Calculated properties

tetragonal ordered InP0.25As0.25Sb0.5 (space group P-4m2, tetragonal)
functional: rSCAN
formation energy from the elements: -0.27 eV atom⁻¹

rhombohedral LiTi2C (space group R3m, rhombohedral)
functional: HSE12
lowest Γ-point phonon frequency excluding acoustic modes (imaginary reported as negative): 105.0 cm⁻¹

tetragonal TiIr4Al3 (space group I4/mmm, tetragonal)
functional: r2SCAN-L
average DOS within approximately ±0.2 eV of the Fermi level: 0.307 states/eV per atom

trigonal GaAlNP (space group P3m1, trigonal)
functional: PBEsol
Voigt–Reuss–Hill shear modulus: 51.11 GPa
polycrystalline Young's modulus (Hill): 132.7 GPa
elastic stiffness coefficient c11: 163.8 GPa
elastic stiffness coefficient c12: 80.20 GPa
elastic stiffness coefficient c13: 62.37 GPa
elastic stiffness coefficient c33: 261.7 GPa

rhombohedral Hf2Mn3Fe (space group R-3m, rhombohedral), +2% uniaxial strain along [0001], other dimensions held
functional: r2SCAN
remark: doubtful
lowest Γ-point phonon frequency excluding acoustic modes (imaginary reported as negative): 146.8 cm⁻¹

tetragonal ordered Al0.5In0.5N (space group P-4m2, tetragonal)
functional: PBEsol+D4
volume: 12.6 A^3/atom

B20 RuGe (space group P2_13, cubic), -0.5% uniaxial strain along [110]
functional: r2SCAN
remark: without LO-TO splitting
highest Γ-point phonon frequency: 300 cm⁻¹

monoclinic Cu2CdSiTe3Se (space group Cm, monoclinic)
functional: HSE06
calculated band gap Eg: 1.22 eV

trigonal HfNbSe3Te (space group P3m1, trigonal)
functional: HSE06
remark: doubtful: it includes the strain energy of another functional's geometry
formation energy from the elements: -1.03 eV atom⁻¹

AsOF (space group Pna21)
functional: evGW0@PBEsol
calculated band gap Eg: 6.72 eV

trigonal Al2NP (space group P3m1, trigonal), -0.5% biaxial strain in the (0001) plane
functional: r2SCAN
lattice parameter a: 3.464 Å
c-axis lattice parameter: 11.44 Å
ρ_calc: 2.764 g cm⁻³
mean nearest-neighbour distance: 2.036 Å
d_min(Al–first shell): 1.868 Å
d_max from Al to its first coordination shell: 2.354 Å

orthorhombic NH4At (space group Imm2, orthorhombic)
functional: mBEEF
volume: 17.6 A^3/atom